Computed values

Hf3SnSi2Ge2O16 (space group Pmm2) by PBEsol -> mean electron effective mass 0.40 electron masses
InAlO3 (space group Cm) by PBEsol -> mean electron effective mass 0.26 electron masses
ordered Sn0.5Ge0.5Se (space group P21/m), freestanding sheet, 1-layer slab by rev-vdW-DF2 -> mean electron effective mass 0.18 electron masses
MoW2O9 (space group P-3m1) by PBEsol (remark: doubtful) -> mean electron effective mass 0.22 electron masses
Cs2PtCl3I3 (space group R3m) by PBEsol -> mean electron effective mass 0.79 electron masses
ordered Sn0.375Ge0.625S0.375Se0.625 (space group Pm), freestanding sheet, 1-layer slab by LDA -> mean electron effective mass 0.22 electron masses
ordered In0.5Ga0.5S0.5Se0.5 (space group Cm) by vdW-DF2 -> mean electron effective mass 0.11 electron masses
Zn6Ga2AlBN8 (space group P1) by LDA -> mean electron effective mass 0.26 electron masses
CdSnSi2O7 (space group C2) by PBE+D3 -> mean electron effective mass 0.37 electron masses
Al6As2PSb3 (space group P31m) by PBEsol -> mean electron effective mass 0.12 electron masses
Sc3GaAlN5 (space group I4mm) by PBEsol (remark: doubtful: the gap is so narrow that the bands may be inverted) -> mean electron effective mass 0.21 electron masses
Zn2Ge2AsP3 (space group C2) by PBE -> mean electron effective mass 0.07 electron masses